Simulation summary

* cubic TcRbF6 (space group Fm-3m, No. 225), +3% biaxial strain in the (110) plane: r²SCAN strain energy per atom 2.314 meV/atom, average of the two in-plane principal stresses (tension taken as positive) 0.429 GPa
* orthorhombic ordered Ga0.75Al0.25Sb0.5As0.5 (space group Fmm2, No. 42): LDA (remark: doubtful: the gap is so narrow that the bands may be crossed or inverted) theoretical minimum direct band gap 0.189 eV